First-principles data

Rb₂TiCl₄Br₂ (#139), +2.4% (001) biaxial strain by HSE06 hybrid DFT → volume 31.8 Å³ per atom
intermetallic TiRu₂PtAl₂ (#65) by PET-OMat-S (machine-learned potential) → volume 14.2 Å³ per atom